AM05 gives cubic GaFe$_3$N$_4$ (P$\bar{4}$3m) (remark: doubtful: it includes the strain energy of another functional's geometry) a mixing energy relative to GaN and FeN in the F$\bar{4}$3m structure of 216.0 meV per atom.